First-principles data

Q: What does PET-OMAD-S (machine-learned potential) give for cubic Ag3KCl4 in Pm-3m (remark: doubtful: the cell and its end members may not have kept one structure)?
A: The mixing energy relative to AgCl and KCl in the Fm-3m structure is 64.86 meV atom⁻¹.